r²SCAN gives Ni substituting for Al at the Σ5 (210)[001] symmetric tilt grain boundary in CsCl-type NiAl (substituting on the most compressed Al site, one antisite atom per 0.73 nm²) (remark: not checked against measurements) an energy of the segregated solute minus that of the solute on a substitutional site in bulk NiAl of -0.12 eV.